DFT results

anatase (titanium dioxide), Ti-site Cr (Cr_Ti), charge +2, spin 1, about Cs symmetry, nucleus: Ti with 6 O at 1.86 to 2.02 Å, 3.0 Å from the atom with the most spin, mean of 2 alike by PBEsol on HSE06 geometries (remark: hardly checked against measurements for such a metal; a lower, rearranged state exists; the ground state is unsure; not a gapped ground state in this method) => isotropic HFCC of titanium-47 -3.81 MHz, ⁴⁷Ti anisotropic hyperfine coupling b (A∥ = a + 2b) -0.40 MHz
ferroelectric orthorhombic hafnium oxide, C–Ti complex (C_O–Ti_Hf), charge +1, spin 1/2, on the O site with 3 Hf at a mean 2.10 Å, about C1 symmetry, nucleus: Ti with 6 O at 1.92 to 2.20 Å and 1 C at 1.94 Å, part of the defect, 1.94 Å from the atom with the most spin by PBEsol on HSE06 geometries (remark: transition-metal guests' couplings missed their lab check; this charge is never the stable one; much of the isotropic part may be the PAW potential's error; the electron may be partly the host's own; the orbital term is left out, and may be large) => isotropic HFCC of titanium-47 6.53 MHz
4H-SiC in P63mc, C on Si's site next to Ti on Si's site, 4H polytype, charge -1, spin 1/2, on the quasi-cubic site of Si and the quasi-cubic site of Si, about C1 symmetry, nucleus: Ti with 4 C at 2.05 to 2.10 Å, part of the defect and with the most spin by r2SCAN on HSE06 geometries (remark: transition-metal guests' couplings missed their lab check; much of the isotropic part may be the PAW potential's error; the orbital term is left out, and may be large; in a test radical the isotropic part was over 25% off the all-electron value) => isotropic HFCC of titanium-47 5.47 MHz
HZO (HfZrO4) in Pc, monoclinic, Sc–Ti complex (Sc_Hf–Ti_Hf), polar orthorhombic phase, Hf and Zr in alternate (001) planes, charge 0, spin 1/2, about C1 symmetry, nucleus: Ti with 7 O at 1.86 to 2.34 Å, part of the defect, 2.16 Å from the atom with the most spin by DD-PBE0 on HSE06 geometries (remark: transition-metal guests' couplings missed their lab check; a lower, rearranged state exists; much of the isotropic part may be the PAW potential's error; the orbital term is left out, and may be large) => isotropic HFCC of titanium-47 2.67 MHz
m-zirconia, C–Ti complex (C_O–Ti_Zr), charge +1, spin 1/2, on the O site with 3 Zr at a mean 2.09 Å, about C1 symmetry, nucleus: Ti with 1 C at 1.97 Å and 6 O at 1.98 to 2.28 Å, part of the defect, 1.97 Å from the atom with the most spin by r2SCAN on HSE06 geometries (remark: transition-metal guests' couplings missed their lab check; this charge is never the stable one; much of the isotropic part may be the PAW potential's error; the orbital term is left out, and may be large; in a test radical the isotropic part was over 25% off the all-electron value) => isotropic HFCC of titanium-47 1.34 MHz